Calculated properties

Q: What does r2SCAN meta-GGA give for Pd2Cu (space group Pnma)?
A: The net magnetization is 0.0 μ_B/atom.

Q: What does r2SCAN meta-GGA give for orthorhombic Th2IrS (thorium iridium sulfide) (space group Cmcm)?
A: The shear modulus is 37 GPa and the Young's modulus E is 100 GPa.

As measured, ZrTiO4 (Pbcn) has a formation enthalpy of -2024.1 kJ/mol (298 K).
Q: What does r2SCAN meta-GGA give for monoclinic ordered Zr0.5Ti0.5O2 (space group C2/c)?
A: The formation energy per atom is -3.5 eV/atom.

Q: What does G0W0@HSE06 with spin-orbit coupling give for trigonal ordered Sr0.5Ca0.5AuAs (space group P-3m1)?
A: The E_inv (G0W0, negative for inverted bands) is -0.93 eV, the energy margin of the topological classification (G0W0) is 0.08 eV and the lasting inversion energy from one-shot GW is -0.08 eV.

Q: What does r2SCAN meta-GGA give for ScRu3Ge (space group P-6)?
A: The formation energy per atom is -0.4 eV/atom.

Q: What does r2SCAN+rVV10 give for orthorhombic Ag5BiSeS3 (space group Cmc2_1)?
A: The net magnetization is 0.0 μ_B/atom.

Q: What does r2SCAN+rVV10 give for triclinic LaTiSbS6 (space group P-1)?
A: The density ρ is 4.01 g cm⁻³, the formation energy ΔEcp relative to the most competing phases is 85 meV per atom and the cohesion energy is 4.62 eV/atom.

Task: estimate the r2SCAN meta-GGA result for cubic La2ThSi3O11 (space group Pn-3).
Answer: shear modulus 89 GPa and Young's modulus E 229 GPa

Task: estimate the r2SCAN meta-GGA result for rhombohedral Ca4Ru3SbO14 (space group R-3m).
Answer: site magnetic moment (max.) 1.43 Bohr magnetons, saturation magnetisation μ_0M_s 0.00 T and min(E_non-FM) − EFM -72 meV per magnetic atom

Q: What does r2SCAN+rVV10 give for orthorhombic Hf2S5 (hafnium sulfide) (space group Cmcm)?
A: The net magnetization is 0.0 μ_B/atom.

Task: estimate the r2SCAN+rVV10 result for cubic Zn4Sn5Bi6Te (zinc tin bismuth telluride) (space group F-43m).
Answer: shear modulus 20 GPa and Young's modulus E 53 GPa

Task: estimate the r2SCAN+U result for BaLaFeMoO6 (space group Amm2).
Answer: site magnetic moment (max.) 3.96 Bohr magnetons, saturation magnetisation μ_0M_s 0.00 T and min(E_non-FM) − EFM -129 meV per magnetic atom

Task: estimate the PBEsol+DMFT at 600 K with a fixed double counting, paramagnetic result for Sc3Co3Ge2As (space group P-62m) (double counting: fixed, kelvin: 600).
Answer: Eg (DMFT, paramagnetic) 0.0 eV, mass enhancement m*/m from DFT+DMFT 1.40, DMFT-calculated electronic heat capacity coefficient per f.u. 19.0 mJ/(mol K²), largest persistent on-site moment along one axis in the paramagnetic DMFT solution 0.30 Bohr magnetons and maximum DMFT instantaneous local moment √⟨m_z²⟩ 1.45 Bohr magnetons

Task: estimate the r2SCAN meta-GGA result for monoclinic Ba3CaGeN4 (space group P2_1/c).
Answer: volume per atom 20 Å³ per atom

Task: estimate the r2SCAN+rVV10 result for rhombohedral GeTa2Te6 (space group R-3m).
Answer: computed E_gap 0.0 eV

Task: estimate the r2SCAN+U+rVV10 result for monoclinic Bi2CoO5 (bismuth cobalt oxide) (space group C2/m) (remark: the magnetic order is undecided).
Answer: net magnetization 0.2 μ_B/atom

Q: What does r2SCAN meta-GGA give for rhombohedral La3LuO6 (lanthanum lutetium oxide) (space group R-3)?
A: The net magnetization is 0.0 μ_B/atom.

Q: What does r2SCAN meta-GGA give for a (101) slab of tetragonal VCoRuSi (vanadium cobalt ruthenium silicide) (space group P4/nmm)?
A: The work function φ is 4.9 eV.

Task: estimate the r2SCAN+rVV10 result for Zr2PtSb4 (space group P21/m).
Answer: net magnetization 0.0 μ_B/atom

Q: What does r2SCAN meta-GGA give for a (01-15) slab of rhombohedral Y-Co-Ru compound Y2Co3Ru (space group R-3m)?
A: The surface energy per unit area is 1.7 J/m^2.

Q: What does r2SCAN+U give for monoclinic Ni2ZrO5 (nickel zirconium oxide) (space group P2_1/c)?
A: The volume per atom is 10 Å³ per atom.

Task: estimate the r2SCAN meta-GGA result for orthorhombic Li2NbO3 (lithium niobium oxide) (space group Immm).
Answer: volume per atom 9 Å³ per atom

Q: What does r2SCAN meta-GGA give for Ti4AlC3 (space group P63/mmc)?
A: The volume per atom is 12 Å³ per atom.

Task: estimate the r2SCAN meta-GGA result for rhombohedral PdTe (palladium telluride) (space group R3m).
Answer: shear modulus 31 GPa and Young's modulus E 83 GPa